Computed values

Within rev-vdW-DF2, the SiH₃Cl* → SiH₂Cl* + H* step on Co/Si-terminated CoSi(100) carrying 2.6 preadsorbed acetylacetonate (acac) ligands per nm² (1.56 nm² cell, acac: acetylacetonate) (remark: the barrier may be too high, as the path starts above the reactants' lowest state) is found to have a Si-H separation at the saddle point for the dissociating bond of 2.12 Å, a magnitude of the imaginary vibrational wavenumber at the saddle point, slab kept rigid of 320 cm⁻¹, a net Bader charge on the adsorbate in the activated complex of -0.27 e and an E_ZPE(TS) − E_ZPE(IS) of -0.03 eV. the reaction [CH3][N]1[SiH]2[N]([CH3])[C]12[CH3]* → [CH3][N]1[Si]2[N]([CH3])[C]12[CH3]* + H* on Co(0001) was studied in rev-vdW-DF2 (remark: it probably has a faster way to split), where its Si-H separation at the saddle point for the dissociating bond equals 1.97 Å, its magnitude of the imaginary vibrational wavenumber at the saddle point, slab kept rigid equals 329 cm⁻¹ and its net Bader charge on the adsorbate in the activated complex equals 0.47 e. the reaction SiH3N(CH3)2* → SiH2N(CH3)2* + H* on Si-terminated TaSi2(10-12) precovered with 17.7 Ta per nm² (1.53 nm² cell) was studied in rev-vdW-DF2 (remark: the layer has a lower arrangement that the search missed), where its Si-H separation at the saddle point for the dissociating bond equals 2.09 Å, its magnitude of the imaginary vibrational wavenumber at the saddle point, slab kept rigid equals 393 cm⁻¹, its net Bader charge on the adsorbate in the activated complex equals -1.08 e and its E_ZPE(TS) − E_ZPE(IS) equals -0.06 eV. Within rev-vdW-DF2, the reaction SiH3N(CH3)2* → SiH2N(CH3)2* + H* on Si-terminated NiSi2(111) precovered with 1.7 PF3 per nm² (1.15 nm² cell) (remark: the barrier may be too high, as the path starts above the reactants' lowest state; the saddle has no imaginary mode on a rigid slab) is found to have a Si-H separation at the saddle point for the dissociating bond of 1.60 Å, a net Bader charge on the adsorbate in the activated complex of -0.34 e and an E_ZPE(TS) − E_ZPE(IS) of -0.06 eV. the reaction SiHCl3* → SiCl3* + H* on Si-terminated IrSi(011) (axes b < a < c) precovered with 3.8 PF3 per nm² (slab cell with a surface area of 1.57 nm²) was studied in rev-vdW-DF2, where its Si-H separation at the saddle point for the dissociating bond equals 1.61 Å, its magnitude of the imaginary vibrational wavenumber at the saddle point, slab kept rigid equals 91 cm⁻¹, its net Bader charge on the adsorbate in the activated complex equals 0.04 e and its E_ZPE(TS) − E_ZPE(IS) equals -0.04 eV. the loss of one H atom from adsorbed SiH(CH₃)₃ to the Mo(110) surface, leaving Si(CH₃)₃* and H*, at a (CH₃)₃CN precoverage of 2.9 per nm² (slab cell with a surface area of 1.75 nm²) was studied in rev-vdW-DF2 (remark: the saddle is mainly another motion than the bond's breaking), where its Si-H separation at the saddle point for the dissociating bond equals 1.59 Å, its magnitude of the imaginary vibrational wavenumber at the saddle point, slab kept rigid equals 74 cm⁻¹, its net Bader charge on the adsorbate in the activated complex equals -0.19 e and its E_ZPE(TS) − E_ZPE(IS) equals -0.04 eV. the elementary step SiH₃Cl* → SiH₂Cl* + H* on the Cl-precovered (8.8 per nm²) Si-terminated RhSi(011) surface of MnP type, axes b < a < c (slab cell with a surface area of 1.58 nm²) was studied in rev-vdW-DF2, where its Si-H separation at the saddle point for the dissociating bond equals 1.68 Å, its magnitude of the imaginary vibrational wavenumber at the saddle point, slab kept rigid equals 115 cm⁻¹, its net Bader charge on the adsorbate in the activated complex equals 0.10 e and its E_ZPE(TS) − E_ZPE(IS) equals -0.03 eV. Within rev-vdW-DF2, dissociation of adsorbed SiHCl₃ into adsorbed SiCl₃ and adsorbed H on Ni-terminated δ-Ni₂Si(100), axes ordered b < a < c, at a PF₃ precoverage of 2.9 nm⁻² (slab cell with a surface area of 1.05 nm²) (remark: the layer rearranges into a higher form than its reference, and a lower one may exist) is found to have a Si-H separation at the saddle point for the dissociating bond of 2.12 Å, a magnitude of the imaginary vibrational wavenumber at the saddle point, slab kept rigid of 365 cm⁻¹, a net Bader charge on the adsorbate in the activated complex of -0.11 e and an E_ZPE(TS) − E_ZPE(IS) of -0.04 eV.